At the LDA level, Sn2Ge3Se2Te3 [Cm] shows an average volume per atom of 26 Å3/atom.
According to TASK, trigonal InSnPSe [P3m1] (in the SnInAsSe lattice) has a calculated energy band gap of 0.5 eV.
According to r2SCAN+rVV10, rhombohedral PdMo2Te3Se3 [R3] has an average volume per atom of 25 Å3/atom.
At the HSE12s level, tetragonal NiNbSi2 [P4/nmm] shows a calculated energy band gap of 0.0 eV.
At the WC level, tetragonal AlInTa2 [I-4m2] shows an average volume per atom of 18 Å3/atom.
According to GGA-PBEsol, tetragonal RuNb3 [P4/mmm] has an average volume per atom of 16 Å3/atom.
At the r²SCAN level, tetragonal InWTi2 [P4/mmm] (uniaxially strained by +2% along [110]) shows an average Poisson strain of -0.581 %.
At the HSE06 level, NiPt3Si8 [Pm-3m] shows a DOS within ~0.4 eV of E_F of 0.238 states/eV per atom.